Simulation summary

Calculations on Bi replacing S (site 1 of 3) in wurtzite-stannite Cu₂ZnGeS₄ in Pmn2₁, no. 31 (1-in-16 replacement) with r2SCAN yield a total magnetic moment per cell of 1 Bohr magnetons and a highest spin magnetic moment among all atomic sites of 0.208 Bohr magnetons. Calculations on a neutral Br monovacancy in Ca₂MnBr₆ in P3̄1m, no. 162 (27-atom supercell) with BEEF-vdW yield a total magnetic moment per cell of 14 Bohr magnetons and a highest spin magnetic moment among all atomic sites of 4.448 Bohr magnetons. With r2SCAN+D3(BJ), we obtain for α-UO₃(101̄0) surface in P3̄m1, no. 164 (film 9.8 angstroms in thickness) a γ_surf of 0.9 J m⁻². Calculations on Ti₃VC₂P₂ in P3m1, no. 156 with MGGAC yield a theoretical E_g of 0.0 eV. Calculations on AgCuAl₄(112̄0) surface in P3m1, no. 156 (film 7.1 angstroms in thickness) with HISS (remark: doubtful) yield a WF of 4.1 eV. With r2SCAN, we obtain for Sb replacing Si (site 4 of 5) in MoSi₅C₆ in P3m1, no. 156 (1-in-20 replacement) a cell length a of 3.104 Å, a lattice constant c of 15.74 Å, an average of the 4 shortest interatomic distances from the doping site of 2.057 Å and a lattice volume change on a per-atom basis of 1.790 %. With HSE06, we obtain for L-Mg₂NF(001) surface (film 10.0 angstroms in thickness) a theoretical direct band gap of 3.291 eV. Calculations on W substituting for Re (7-fold site) in ReI3 in P21/m (1 in 6) with HLE17 yield a total magnetic moment per cell of 1.003 Bohr magnetons and a highest spin magnetic moment among all atomic sites of 0.656 Bohr magnetons. With HSEsol, we obtain for YCuIn₅ in P4/mmm, no. 123 an average DOS within approximately ±0.4 eV of the Fermi level of 0.360 states/eV per atom. With HSE06, we obtain for LaYCu₂(110) surface in Fm3̄m, no. 225 (film 12.4 angstroms in thickness) (remark: doubtful: it includes the strain energy of another functional's geometry) a γ_surf of 0.9 J m⁻². Calculations on a neutral Re-on-Nb antisite (site 2 of 2) in Nb2MoReSe8 in Pmm2 (24-atom cell, from the pure elements) with MACE-MPA-0 (machine-learned potential) (remark: doubtful: it includes the strain energy of another functional's geometry) yield a defect formation energy of 1.6 eV. With r2SCAN-L, we obtain for Y₂Pd₂In in P4/mbm, no. 127 (remark: doubtful) an average DOS within approximately ±0.2 eV of the Fermi level of 0.480 states/eV per atom. Calculations on Se replacing Te in a sheet of GeTe (25% Se substitution) with LDA (remark: doubtful) yield an E_vac − E_VBM of 5.4 eV. With MS-PBEl, we obtain for a neutral Al antisite on the Ni site in Ni₂Cu₃Al₃ in P6̄2m, no. 189 (24-atom supercell) an average DOS within approximately ±0.4 eV of the Fermi level of 0.221 states/eV per atom. Calculations on a (100) film of Pt4Ni5 (about 8 Å thick ({110} on the underlying cubic axes)) with PBEsol yield a magnetic moment of 0.6 Bohr magnetons per atom. With LDA, we obtain for Ta substituting for Zr in ZrFeCoIn in F-43m (12.5% Ta) (remark: doubtful: the average over energy may be far from the value at the Fermi level itself, and can even change the other way) an average DOS within approximately ±0.4 eV of the Fermi level of 0.741 states/eV per atom. Calculations on Hf substituting for Pt in VPt3 in Pm-3m (1 in 24) with HSE06 yield an average DOS within approximately ±0.4 eV of the Fermi level of 0.366 states/eV per atom, a spin polarization near the Fermi level of 27.46 %, a total magnetic moment per cell of 13.71 Bohr magnetons and a highest spin magnetic moment among all atomic sites of 1.920 Bohr magnetons. Calculations on Au replacing Pt (11-fold site) in Pt₂Ge in P31m, no. 157 (1-in-18 replacement) with PBEsol yield an average DOS within approximately ±0.4 eV of the Fermi level of 0.179 states/eV per atom. With WC, we obtain for Ag3Sc2AlO6 in C2/m (remark: doubtful: it includes the strain energy of another functional's geometry) a ΔE_mix vs. R3̄m AgAlO₂ and R3̄m AgScO₂ of 24.00 meV atom⁻¹. Calculations on CrFe₄Ir₄ in I4/mmm, no. 139 with r2SCAN (remark: doubtful: two programs disagree under PBEsol) yield a magnetic moment of 1.1 Bohr magnetons per atom. With r2SCAN, we obtain for a neutral Pd antisite on the Au site in LaPdAuSn₂ in P1̄, no. 2 (30-atom supercell) an average DOS within approximately ±0.4 eV of the Fermi level of 0.430 states/eV per atom. With HSE06, we obtain for ScTe₄(100) surface in P4/mcc, no. 124 (film 12.6 angstroms in thickness) an electron affinity (EA) of 4.6 eV. Calculations on a neutral Mo monovacancy in filled β-Mn-type Mo₃Ni₂N (24-atom simulation cell, with respect to the elemental phases) with HSE06 (remark: doubtful: it includes the strain energy of another functional's geometry) yield a defect formation energy of 3.0 eV. Calculations on Cd replacing As (6-fold site) in As₂SSe₂ in C2/m, no. 12 (1-in-12 replacement) with r2SCAN+D3(BJ) yield a substitutional energy of -0.6 eV.